Calculations on the (010) surface of Hf5Zr2N2 in C2/m (8.8 Å film) with HSE06 hybrid DFT (remark: doubtful: it includes the strain energy of another functional's geometry) yield a γ_surf of 1.6 J/m².
Calculations on the (100) surface of AgSbS in Pnma (6.2 Å film) with mBEEF (remark: doubtful: it includes the strain energy of another functional's geometry) yield a γ_surf of 0.2 J/m².
Calculations on the trigonal Pb5SnS4Se2 (10-10) surface in P-3m1, No. 164 (3.6 Å film) with PET-OMat-S (machine-learned potential) yield a γ_surf of 0.4 J/m².
With HSE06 hybrid DFT, we obtain for the trigonal AgCu4Al3 (11-20) surface in P3m1, No. 156 (6.8 Å film) (remark: doubtful: it includes the strain energy of another functional's geometry) a γ_surf of 1.1 J/m².
With DFT (PBEsol), we obtain for the hexagonal Hf6GaSb2 (10-10) surface in P-62m, No. 189 (13.0 Å film) a γ_surf of 1.8 J/m².
With PET-OMat-S (machine-learned potential), we obtain for the (100) surface of ScAuAg in P4/nmm (7.0 Å film) a γ_surf of 1.4 J/m².
Calculations on the (11-20) surface of Ti4AlGeN2 in P-6m2 (6.0 Å film) with HISS (remark: doubtful: it includes the strain energy of another functional's geometry) yield a γ_surf of 2.2 J/m².
Calculations on the tetragonal LaRhPdSbAs (100) surface in P4/nmm, No. 129 (8.9 Å film) with HSE06 hybrid DFT (remark: doubtful: it includes the strain energy of another functional's geometry) yield a γ_surf of 1.1 J/m².
With HSE06 hybrid DFT, we obtain for the tetragonal ScHfCu (110) surface in I4mm, No. 107 (8.9 Å film) (remark: doubtful: it includes the strain energy of another functional's geometry) a γ_surf of 1.4 J/m².
With SevenNet-l3i5 (machine-learned potential), we obtain for the (110) surface of WPd2Ag in P4/mmm (7.9 Å film) a γ_surf of 1.1 J/m².
Calculations on the triclinic Mg2CuAs2O8 (001) surface in P-1, No. 2 (18.6 Å film) with r2SCAN meta-GGA yield a γ_surf of 0.5 J/m².
Calculations on the monoclinic Ru3Pt2Ni (010) surface in Cm, No. 8 (6.8 Å film) with SevenNet-l3i5 (machine-learned potential) yield a γ_surf of 2.2 J/m².
With r2SCAN+SOC, we obtain for the (11-20) surface of SrTiF6 in R-3m (14.3 Å film) (remark: doubtful: it includes the strain energy of another functional's geometry) a γ_surf of 0.2 J/m².
Calculations on the tetragonal Cs2CuAuI6 (100) surface in I4/mmm, No. 139 (16.1 Å film) with r2SCAN+D4 (remark: doubtful: it includes the strain energy of another functional's geometry) yield a γ_surf of 0.1 J/m².
With WC, we obtain for the tetragonal YPd2Si2 (100) surface in I4/mmm, No. 139 (12.3 Å film) (remark: doubtful: it includes the strain energy of another functional's geometry) a γ_surf of 1.7 J/m².
With r2SCAN meta-GGA, we obtain for the monoclinic BaCaZn (010) surface in C2/m, No. 12 (8.9 Å film) a γ_surf of 0.4 J/m².
Calculations on the monoclinic WMo2Al8 (100) surface in C2/m, No. 12 (13.5 Å film) with mBEEF (remark: doubtful: it includes the strain energy of another functional's geometry) yield a γ_surf of 2.4 J/m².
Calculations on the (10-10) surface of Sc3PdAl3Si2 in P-62m (5.7 Å film) with HSE06 hybrid DFT (remark: doubtful: it includes the strain energy of another functional's geometry) yield a γ_surf of 1.5 J/m².
With DFT (PBEsol), we obtain for the orthorhombic Ti3CN2 (010) surface in Cmcm, No. 63 (12.7 Å film) a γ_surf of 1.7 J/m².
Calculations on the cubic neptunium monosulfide (001) surface in Fm-3m, No. 225 (5.4 Å film) with PBEsol+SOC yield a γ_surf of 1.2 J/m².
Calculations on the orthorhombic CsRb4Br5 (001) surface in Immm, No. 71 (12.2 Å film) with r2SCAN meta-GGA yield a γ_surf of 0.2 J/m².
With SG4, we obtain for the orthorhombic CsKC2 (010) surface in Pnma, No. 62 (11.7 Å film) (remark: doubtful: it includes the strain energy of another functional's geometry) a γ_surf of 0.2 J/m².
With DFT (PBEsol), we obtain for the hexagonal ScNbN2 (11-20) surface in P63/mmc, No. 194 (4.6 Å film) a γ_surf of 3.1 J/m².
With PET-MAD-S 1.6 (machine-learned potential), we obtain for the (110) surface of Pd2Al in I4/mmm (14.5 Å film) a γ_surf of 1.5 J/m².
With r2SCAN meta-GGA, we obtain for the tetragonal Mg3AuAg2 (101) surface in P4/mmm, No. 123 (9.3 Å film) a γ_surf of 1.1 J/m².
Calculations on the rhombohedral In3Al2P4Sb (11-20) surface in R3m, No. 160 (4.1 Å film) with HSE06 hybrid DFT yield a γ_surf of 0.5 J/m².
With AM05, we obtain for the monoclinic Zn2Sn2GeO8 (100) surface in C2/m, No. 12 (15.6 Å film) (remark: doubtful: it includes the strain energy of another functional's geometry) a γ_surf of 0.4 J/m².
Calculations on the orthorhombic SrZn3 (100) surface in Pmmn, No. 59 (10.7 Å film) with r2SCAN+SOC yield a γ_surf of 0.9 J/m².
Calculations on the trigonal TlCoBiCl6 (11-20) surface in P312, No. 149 (10.0 Å film) with HSE06 hybrid DFT yield a γ_surf of 0.1 J/m².
With PET-MAD-S 1.6 (machine-learned potential), we obtain for the tetragonal RhPd5 (110) surface in P4/mmm, No. 123 (5.8 Å film) a γ_surf of 1.9 J/m².
With r2SCAN-L, we obtain for the (001) surface of NbRhNi2 in Pmmn (13.8 Å film) (remark: doubtful: it includes the strain energy of another functional's geometry) a γ_surf of 2.5 J/m².
Calculations on the orthorhombic silver thioarsenate (100) surface in Pmn21, No. 31 (3.9 Å film) with DFT (PBEsol) yield a γ_surf of 0.4 J/m².